First-principles data

We ran DFT-r2SCAN on MgZr4N5 (space group I4/m) and found that its Δa/a (%) per 1% ΔV/V is 0.34 and its relative change in cell parameter c (%) for a relative volume change of 1% is 0.32.